Calculated properties

* MoAl₁₂ [Im3̄], (001) facet, 3.8-Å-thick slab: PBEsol mean distance to the nearest neighbour 2.670 Å, distance between the film's outermost nuclei 2.735 Å, shortest distance between two atoms 2.651 Å
* Cr₂SbTe [P6̄m2], (112̄0) facet, 6.0-Å-thick slab: LDA net moment 1.66 μB per atom
* D019 MoCo₃, (0001) facet, 8.2-Å-thick slab: MACE-MPA-0 (machine-learned potential) surface energy 2.51 J/m²
* barium peroxide [Immm], neutral Ba vacancy defect (VBa), 24-atom supercell at -1.6% (100) epitaxial strain: PBEsol net spin moment of the cell 2 μB, largest spin moment on one atom 0.162 μB
* ScInO₃ [R3̄], (0001) facet, 18.9-Å-thick slab: HSE06 calculated band gap 4.71 eV
* ordered InP₀.₅Sb₀.₅ [P3m1]: PBEsol energy of formation -0.09 eV per atom
* SnSiGe2 [P1]: PBE lattice constant a 4.165 Å, lattice constant b 7.237 Å, lattice constant c 11.00 Å
* ordered Sn₀.₂Si₀.₃Ge₀.₅ [Cm]: PBEsol calculated widest gap near the Fermi level 0.204 eV, calculated gap between filled and empty levels 0.204 eV
* inverse spinel magnesium gallate [Imma], neutral O vacancy defect (VO) (next to 3 Ga and 1 Mg), relative to the pure elements, supercell of 28 atoms: PBEsol defect formation energy 4.97 eV
* MgCdZnO3 [P3m1], La substituting for Mg, 1 in 4: PBE lattice constant a 3.434 Å, lattice constant c 8.522 Å, mean distance from the doped site to its 4 nearest neighbours 2.278 Å, change in volume per atom 5.372 %
* rutile hafnium dioxide [P4₂/mnm], (100) facet, 9.7-Å-thick slab: PBE electron affinity 3.58 eV [lab value: HfO2 (phase not stated): electron affinity = 2.7 eV]
* ordered Sn₀.₂₅Ge₀.₇₅S₀.₂₅Se₀.₇₅ [Pm]: r2SCAN+rVV10 lattice constant a 4.549 Å, lattice constant b 3.835 Å, lattice constant c 10.95 Å
* Ag₃CuSn₂ [Immm], (010) facet, 6.3-Å-thick slab: PBEsol mean distance to the nearest neighbour 2.725 Å, distance between the film's outermost nuclei 4.416 Å, shortest distance between two atoms 2.651 Å
* alpha-quartz germanium oxide: PBEsol lattice constant a 4.977 Å, lattice constant c 5.685 Å, density 4.275 g/cm³, mean distance to the nearest neighbour 1.751 Å, shortest distance between two atoms 1.751 Å [lab value: a = 4.984, c = 5.648 Å (α-quartz type), density = 4.228 g/cm³ (hexagonal, α-quartz type)]
* cubic aluminum nitride [F4̄3m], (110) facet, 7.7-Å-thick slab: PBE (remark: doubtful: it includes the strain energy of another functional's geometry) surface energy 2.31 J/m²
* MnFeCo₃Ni₃ [P4mm], Ir substituting for Co (IrCo) (next to 4 Co, 4 Mn and 4 Ni), Ir doping level: 8.33%: PBEsol density of states within about 0.4 eV of the Fermi level 1.176 states/eV per atom, spin polarisation near the Fermi level -3.57 %, net spin moment of the cell 41.47 μB, largest spin moment on one atom 2.642 μB
* CsCl-type AgSc, (110) facet, 9.6-Å-thick slab: PBEsol surface energy 1.27 J/m²
* indium(III) phosphide, (110) facet, 16.6-Å-thick slab: HSE06@PBE calculated band gap 1.65 eV [lab value: bulk InP (zincblende, F-43m): band gap = 1.34 eV (300 K, direct)]
* ordered SrZr₀.₅Ti₀.₅O₃ [I4/m], (100) facet, 11.2-Å-thick slab: PBEsol mean distance to the nearest neighbour 2.040 Å, distance between the film's outermost nuclei 10.38 Å, shortest distance between two atoms 1.760 Å
* GaAlO₃ [R3c], (112̄0) facet, 9.9-Å-thick slab: PBE+D3 ionization potential 7.01 eV
* body-centered cubic gold, (111) facet, 12.4-Å-thick slab: PBE+D3(BJ) (remark: doubtful: it includes the strain energy of another functional's geometry) surface energy 1.51 J/m² [lab value: Au (Fm-3m): mean surface energy = 1.41 J/m² (near melting point)]
* NiSi [Pmmn], Pt substituting for Ni, 1 in 16: r2SCAN+SOC density of states within about 0.4 eV of the Fermi level 0.279 states/eV per atom
* NiSnBr6 [R3], sheet, 1 layer: PW91 net moment 0.25 μB per atom
* ordered Ge₁.₅SnSi₀.₅N₄ [Pm]: LDA (remark: doubtful: the cell and its end members may not have kept one structure) energy of mixing from Ge3Si3N8 and Ge3Sn3N8 in the P-6 structure 48.39 meV/atom